Sr2GaAlSe5 in Cmc21 by r2SCAN+rVV10 -> phonon contribution to the Helmholtz free energy (T = 50 K) 27 meV per atom, phonon contribution to the Helmholtz free energy (T = 100 K) 22 meV per atom, phonon contribution to the Helmholtz free energy (T = 200 K) -1 meV per atom, phonon contribution to the Helmholtz free energy (T = 298 K) -34 meV per atom, phonon contribution to the Helmholtz free energy (T = 600 K) -181 meV per atom, phonon contribution to the Helmholtz free energy (T = 1000 K) -435 meV per atom